Computed values

r²SCAN+rVV10 run on Zn2AuNiSr in Cmcm finished: DOS near E_F (about ±0.4 eV) = 0.496 states/eV per atom
hybrid DFT (HSE06) run on Ta4Ti in R-3m finished: DOS near E_F (about ±0.2 eV) = 1.066 states/eV per atom
rev-vdW-DF2 run on NiAs-type palladium monotelluride, +0.5% biaxial strain in the (0001) plane (remark: without LO-TO splitting) finished: ω_max(Γ) = 167 1/cm
optB88-vdW run on Ga5N4Sb in Imm2, on the lattice of Ga5N4As finished: theoretical bandgap energy = 0.0 eV